Calculated properties

formula, symmetry, case, method, remark, result
"step 1,3-cyclohexadiene* → cyclo[CH2CHCHCHCHCH]* + H* on Rh(111) bearing a precoverage of 9.9 F atoms per nm²", -, "1.01 nm² cell, chd: 1,3-cyclohexadiene", rev-vdW-DF2, this method missed its lab check on clean surfaces' barriers, activation barrier from the adsorbed reactant 0.09 eV
one Pb atom on free-standing graphene with a divacancy whose 4 rim atoms are alternately substituted by N and O, -, -, rev-vdW-DF2 on r2SCAN+rVV10 geometries, the same calculation in r2SCAN+rVV10 missed its lab check, "binding energy (at its deepest site, against the free atom, positive if bound) 2.22 eV; energy relative to the free atom (at the transition state for passing through) 0.36 eV; energy relative to an adatom on the pristine sheet (at its deepest site) -1.75 eV; energy relative to an adatom on the pristine sheet (at the transition state for passing through) 0.83 eV"
Ir (110) surface, "Fm-3m, no. 225", reconstruction not included, LDA on rescaled PBEsol geometries, not checked against measurements, surface energy 3.50 J/m²
bond-breaking step RuF₅* → RuF₄* + fluorine adatom on ruthenium (0001) with a preadsorbed C₂H₅ density of 4.9 nm⁻², -, lateral cell area: 1.02 nm², harmonic transition-state theory on optB88-vdW//rev-vdW-DF2, "the same calculation in rev-vdW-DF2 missed its lab check on clean surfaces' barriers; the layer rearranges into a higher form than its reference, and a lower one may exist; the layer has a lower arrangement that the search missed; the search may have missed a lower arrangement of the layer; may be too fast, as any rise to the separated fragments isn't counted; further bonds break past the saddle", log10 of the forward rate constant in s⁻¹ (200 °C) 10.8; log10 of the forward rate constant in s⁻¹ (300 °C) 11.3; log10 of the forward rate constant in s⁻¹ (400 °C) 11.6
amorphous indium gallium oxide with an atomic In:Ga ratio of 1:1, -, "O atom (bonded to 2 In and 1 Ga at 1.84 to 2.13 Å), melt-quench model no. 5, without defects", LAK on r2SCAN geometries, such values missed their lab check; a learned potential made the glass, quadrupole coupling C_Q of ¹⁷O 4.97 MHz
CH3 on Si-terminated tetragonal WSi2(112) with 6.4 preadsorbed Br atoms per nm², -, slab area 1.24 × 10⁻¹⁴ cm² per cell, RPBE//rev-vdW-DF2, "the same calculation in rev-vdW-DF2 missed its lab check on clean surfaces; the surface itself rearranges; the layer rearranges into a higher form than its reference, and a lower one may exist; the layer has a lower arrangement that the search missed", adsorption energy (negative if bound) -1.19 eV; change in adsorption energy from the clean surface (positive if weaker) 1.35 eV
otherwise hydrogen-terminated Ge(001) 2x1 surface, -, "reaction H2O(g) → OH* + H* (dissociative adsorption; OH goes to the Sn atom and H to the Ge atom) at the two atoms of one dimer (bare Ge and bare Sn), slab model with a 2.56 nm² lateral cell", transition-state theory on HSE06-D3(BJ)//r2SCAN+rVV10, r2SCAN+rVV10 missed its lab check on barriers, "log10 of the rate of crossing the barrier in s⁻¹ (from the gas at 1 Torr, per free site, 300 °C) -2.0; log10 of the rate of crossing the barrier in s⁻¹ (from the gas at 1 Torr, per free site, 400 °C) -1.3; log10 of the rate of crossing the barrier in s⁻¹ (from the gas at 1 Torr, per free site, 500 °C) -0.8; log10 of the rate constant of crossing the barrier in s⁻¹ (from the adsorbed state, 300 °C) 3.7; log10 of the rate constant of crossing the barrier in s⁻¹ (from the adsorbed state, 400 °C) 4.9; log10 of the rate constant of crossing the barrier in s⁻¹ (from the adsorbed state, 500 °C) 5.8"
Ti3SiC2, "P63/mmc, no. 194", Au_i center, DFT (r2SCAN), -, Bader charge of Au -1.70 e; magnetic moment of Au 0 μB; relaxation volume 16.2 Å³; shortest Au-Si distance 2.32 Å; shortest Au-Ti distance 2.55 Å
Cl-modified Si(100) (8.5 Cl atoms/nm² added to the clean p(2×2) buckled-dimer surface), -, "recoil ejection of Cl from the surface, kick along the outward normal to the Cl atom, which has 1 Cl-Si bond to the surface and is outermost, 1.18 nm² cell at 0 K, one trajectory after a recoil of 4.509 eV, the departing fragment being the kicked atoms with any ligands that hung on them, less any that have broken away", r2SCAN molecular dynamics, "may be off, as the trajectory didn't conserve energy well", force pulling the departing fragment back (at 10.49 fs) 2.28 eV/Å; force pulling the departing fragment back (at 23.27 fs) 2.64 eV/Å; force pulling the departing fragment back (at 39.39 fs) 2.66 eV/Å; force pulling the departing fragment back (at 105.2 fs) -1.06 eV/Å; force pulling the departing fragment back (at 176.65 fs) 0.15 eV/Å; force pulling the departing fragment back (at 243.97 fs) 0.55 eV/Å
gas-phase ligand exchange TaH3Cp2 + Zn(C2H5)2 → TaH2(C2H5)Cp2 + ZnH(C2H5), -, -, PBE0-D3(BJ)//ωB97X-D3(BJ), not checked against measurements, reaction enthalpy at 298 K 44.9 kJ/mol
amorphous Ga2O3, -, "O atom (bonded to 3 Ga; 3.95 Å from the defect) at an O vacancy (charge 0; the missing O was bonded to 3 Ga; nearest metals Ga at 1.4 Å, Ga at 1.7 Å, Ga at 2.3 Å, Ga at 3.0 Å and Ga at 3.6 Å)", DFT (r2SCAN), not checked against measurements; a learned potential made the glass; with the core hole its sign may differ, initial-state O 1s binding-energy shift (relative to its element's mean in the defect-free film) 0.38 eV; initial-state O 1s binding-energy shift (relative to the same atom without the defect) 0.00 eV
vapor-phase oxidative addition (OA) step IrCl(CO)3 + CH4 → IrH(CH3)Cl(CO)3, -, -, PBE0-D3(BJ)//ωB97X-D3(BJ), the same calculation in ωB97M-V missed its lab check on transition metals' reaction enthalpies, reaction enthalpy at 298 K 48.1 kJ/mol
"HfO2, tetragonal, S.G. P42/nmc, cation sites 6.25% Sc and 6.25% V", -, "fully relaxed Hf28Sc2V2O64 supercell, one special quasi-random structure", r2SCAN+rVV10, "the tetragonal cell is distorted, and is tetragonal only on average", mean Bader charge of Sc 2.14 e; mean Bader charge of Hf 2.74 e; mean Bader charge of V 2.32 e; mean Bader charge of O -1.34 e
rhombohedral YOF, "R-3m, no. 166", Bi_Y center, DD-RSH-CAM, a further charge may be stable, lowest stable charge 0.00 e
pristine wurtzite ZnO(10-10), -, "ligand transfer O* + SOBr2 → O-SOBr* + Br*, which hands Br to a top Zn atom (originally bonded to 3 O), periodic surface cell, 1.34 nm² in area", RPBE//r2SCAN+rVV10, not checked against measurements; a higher saddle may lie on the way; a lower path may exist; other bonds change too; the saddle covers only a later part of the step, activation barrier (from the start of the path) 0.05 eV; transition-state energy (relative to the separated reactants) -1.81 eV
vapor-phase ligand metathesis of WO2(CH3)Cl with Al(CH3)3 giving WO2(CH3)2 and Al(CH3)2Cl, -, -, CCSD(T)//ωB97X-D3(BJ), "not checked against measurements; the saddle lies below the separated products; its basis overbinds saddles with such heavy atoms, so the barrier is probably too low", "activation enthalpy at 298 K (from separated reactants, singlet path) -51.7 kJ/mol"
"AlN(10-10), with one NH2 on each top Al and one H on each top N", -, "etch step *Al + *NH2 + HCl(g) → *Al-Cl + NH3(g) (HCl turning NH2 into NH3; once the site has reacted with 1 HCl), 0.93 nm² cell", r2SCAN+rVV10, not checked against measurements; other bonds change too, "reaction energy (from the separated reactants to the separated products, at the best site found) -0.20 eV"
gas-phase dissociative electron attachment e⁻ + TiCl4(thf) → TiCl3(thf)⁻ + Cl, -, thf: tetrahydrofuran, B2GP-PLYP-D3(BJ)//ωB97X-D3(BJ), not checked against measurements, thermochemical threshold energy at 0 K 1.98 eV
amorphous In-Ga-Zn oxide (In:Ga:Zn = 1:3:6), -, "O atom (bonded to 1 In, 1 Ga and 2 Zn; 2.84 Å from the defect) at an O vacancy (charge 0; the missing O was bonded to 1 In, 1 Ga and 2 Zn; nearest metals Zn at 1.6 Å, Zn at 1.7 Å, In at 2.2 Å, Ga at 2.4 Å and Zn at 2.8 Å)", HSE06 on r2SCAN geometries, "such values missed their lab check; a learned potential made the glass; the sign means little, as η is near 1", quadrupole coupling C_Q of ¹⁷O 5.16 MHz
clean Al(111), -, "C atom (in C6H18N3Sn; bonded to 3 H and N; one of 6 alike) of reacted Sn(NMe2)4 (split into C6H18N3Sn (on Al) and C2H6N (on Al)), adsorption density 0.91 nm⁻²", RPBE ΔSCF on r2SCAN+rVV10 geometries, "its lab check passed, but had no case like this; other products may be lower", "core-level C 1s binding energy (from the Fermi level, calibrated to one measured line) 285.42 eV"
an N vacancy near the interface of Si3N4 on the polar faces of Al0.25Ga0.75N, -, "5.9 Å into the Al0.25Ga0.75N from interface 2, the N face, (000-1), of Al0.25Ga0.75N against Si3N4, at a site bonded to 2 Al + 2 Ga", TASK, one site in one model; the same calculation in HSE06 missed its lab check, effective correlation energy U (charge 0) 0.39 eV
the first transition state in the aqueous cleavage of the Si-O bond of Si(OSiH3)2(OH)-OH (a cluster model of SiO2) by water (helped by H3PO4), -, "3 further explicit waters, etchant at 1 mol/L, associative path; at this point: Si-O forms", B3LYP-D4/C-PCM, -, Si-O distance (bond to the leaving group) 1.642 Å; magnitude of the imaginary frequency 72 cm-1; Si-O distance (forming bond) 2.245 Å; angle between the forming bond and the bond to the leaving group 82 degrees
a-In–Ga–Zn–O with cation ratio In:Ga:Zn = 2:1:3, -, "O atom (bonded to 2 In and 2 Zn; to 1 In and 2 Zn without the defect; 2.81 Å from the defect) at interstitial H (charge -1; as H on metal; nearest metals Zn at 1.5 Å, Zn at 1.8 Å, Zn at 1.9 Å, Zn at 2.9 Å and Zn at 3.4 Å)", DFT (r2SCAN), such values missed their lab check; a learned potential made the glass; usually not the lowest form at this charge; includes a lasting rearrangement of the glass, quadrupole coupling C_Q of ¹⁷O 1.55 MHz; field-gradient asymmetry η 0.46
SiHF3* dissociation to SiF3* + H* at the (111) surface of platinum, -, -, harmonic transition-state theory on rev-vdW-DF2, "this method missed its lab check on barriers; the path may rise further; it probably has a faster way to split; only an estimate, as no saddle converged", "log10 of the forward rate constant in s⁻¹ (200 °C) 7.6; log10 of the forward rate constant in s⁻¹ (300 °C) 8.3; log10 of the forward rate constant in s⁻¹ (400 °C) 8.7; log10 of the backward rate constant in s⁻¹ (300 °C, per site at unit coverages) -4.2; log10 of the reaction probability per collision from the gas (300 °C) -5.2"
ordered inverse spinel Zn2SnO4, "P4122, no. 91", "Co_Zn center, Wyckoff 4a site, 6-fold coordinated by O, mean neighbour distance 2.13 Å", DFT (r2SCAN), this charge state isn't settled, "distance from the Co atom to its nearest neighbour, O (charge +2) 1.90 Å; displacement of the Co atom from the lattice site (charge +2) 0.11 Å; distance from the Co atom to its nearest neighbour, O (charge +1) 1.95 Å; displacement of the Co atom from the lattice site (charge +1) 0.14 Å; distance from the Co atom to its nearest neighbour, O (charge 0) 1.98 Å; displacement of the Co atom from the lattice site (charge 0) 0.12 Å"
α-cristobalite SiO2(101) with 2.4 OSiMe3 and 2.4 OH per nm², -, "C atom (in a molecule with no bond to the surface; bonded to 3 H and C; one of 3 alike) of intact adsorbed tBuCOOH, coverage 0.61 per nm²", HSE06 ΔSCF on r2SCAN+rVV10 geometries, "its lab check passed, but had no case like this; one of several forms of this termination; at best metastable, as a reacted form is lower", "core-level C 1s binding energy (from the vacuum level of the adsorbate-free surface, calibrated to one measured line) 289.89 eV"
a-In–Ga–Zn–O with cation ratio In:Ga:Zn = 2:1:1, -, "O atom (bonded to 3 In and 1 Ga; 3.95 Å from the defect) at interstitial H (charge -1; as a hydroxyl; nearest metals Zn at 2.6 Å, Ga at 2.7 Å, In at 2.7 Å, In at 2.7 Å and Zn at 3.1 Å)", HSE06 on r2SCAN geometries, "such values missed their lab check; a learned potential made the glass; it may ionize in a larger cell; metals trap two of the electrons, and in HSE06 such forms are almost never as stable as charge +1", quadrupole coupling C_Q of ¹⁷O -2.72 MHz
clean W(110), -, "ordered monolayer of the carboxylic acid C7H5F9O2 (R-COOH → RCOO* + ½ H2, R = 1H,1H,2H,2H-perfluorohexyl), Γ = 2.36 molecules nm⁻², 1/cell", rev-vdW-DF2, "a carboxylate has bent over, and binds through its carbon too", number of gauche bonds in the tails 0 per cell; mean number of bonds to the surface 6 per molecule; mean bond length from the molecule's O to the surface's W 2.16 Å; mean bond length from the molecule's C to the surface's W 2.50 Å
O_i point defect near the interface of a-Al2O3 on a-SiO2, -, "in a-SiO2, 5.6 Å from interface 1, nearest neighbours 1 O + 1 Si (q = +1) and 2 Si (q = -2)", hybrid DFT (HSE06), one site in one model; a metastable level; not converged with the cell's size; this method missed its lab check; includes rebonding, vertical level above valence band of amorphous Al2O3 (charge -2 to -1) 1.11 eV; relaxation energy after the vertical transition (charge -2 to -1) 1.90 eV; mass-weighted displacement ΔQ between the charge states (-1/-2) 9.8 amu^½ Å
Si3Ge (space group P-4m2) in which Cd replaces 2.08% of the Si atoms (7.5×10²⁰ cm⁻³), -, "ordered alloy, neutral dopant supercell, mm2 site bonded to 2 Si and 2 Ge, cell not relaxed after doping (undoped r2SCAN lattice)", DFT (r2SCAN), "not checked against measurements; another form is close in energy, and other methods may prefer it", lattice strain along c if the cell were freed 0.484 %; lattice strain perpendicular to c if the cell were freed 0.131 %; linear lattice strain per dopant density 3.30 Å³; computed change in the band gap from the dopants' lattice strain alone -0.001 eV
transition state of the gas-phase ligand exchange Nb((CH3)3CN)(N(CH3)2)3 + BCl3 → Nb((CH3)3CN)(N(CH3)2)2Cl + BCl2N(CH3)2, -, "singlet PES, step 2/2", ωB97X-D3(BJ), -, magnitude of the imaginary frequency 60 cm-1; total Hirshfeld charge on the first reactant's atoms 0.24 e
amorphous gallium zinc oxide with an atomic Ga:Zn ratio of 1:1, -, "O atom (bonded to 1 Ga and 2 Zn; 2.83 Å from the defect) at an O vacancy (charge 0; the missing O was bonded to 1 Ga and 3 Zn; nearest metals Zn at 1.6 Å, Zn at 1.6 Å, Zn at 1.9 Å, Ga at 2.2 Å and Ga at 3.2 Å)", HSE06 on r2SCAN geometries, such values missed their lab check; a learned potential made the glass, quadrupole coupling C_Q of ¹⁷O 3.95 MHz